DFT results

Calculations on ZrClBr⁺ formation from gaseous ZrCl2Br⁺ by neutral loss of Cl with ωB97M-V//ωB97X-D3(BJ) (remark: not checked against measurements) yield a dissociation energy at 0 K of 4.59 eV.
Calculations on the gas-phase dissociation MoO2Cl(OtBu)⁻ → MoOCl(OtBu) + O⁻ with ωB97M-V//ωB97X-D3(BJ) (remark: not checked against measurements) yield a dissociation energy at 0 K of 6.63 eV.
With ωB97M-V//ωB97X-D3(BJ), we obtain for the gas-phase dissociation Ni(CO)3(PMe3)⁻ → Ni(CO)2(PMe3)⁻ + CO (remark: not checked against measurements; the double hybrid and the other functionals disagree; the ion is at best metastable; a dipole-bound anion wouldn't show in this basis) a dissociation energy at 0 K of 0.29 eV.
Calculations on the gas-phase dissociation InO(OH)⁺ → InO⁺ (as loosely held pieces) + OH with ωB97M-V//ωB97X-D3(BJ) (remark: not checked against measurements) yield a dissociation energy at 0 K of 2.65 eV.
With ωB97M-V//ωB97X-D3(BJ), we obtain for the gas-phase dissociation ZrPhCl3⁻ → ZrCl3⁻ + Ph (remark: not checked against measurements; a ground state's spin is unsure) a dissociation energy at 0 K of 3.48 eV.
With ωB97M-V//ωB97X-D3(BJ), we obtain for the gas-phase dissociation Ir(NMe2)⁻ → Ir + NMe2⁻ (remark: not checked against measurements) a dissociation energy at 0 K of 3.09 eV.
Calculations on the gas-phase dissociation CH2C≡CH⁻ → CHCCH⁻ + H (parent molecule: propargyl radical) with ωB97M-V//ωB97X-D3(BJ) (remark: not checked against measurements) yield a dissociation energy at 0 K of 3.97 eV.
Calculations on loss of Cl⁻ from gaseous CClBr⁻ to give CBr with ωB97M-V//ωB97X-D3(BJ) (remark: not checked against measurements) yield a dissociation energy at 0 K of 1.56 eV.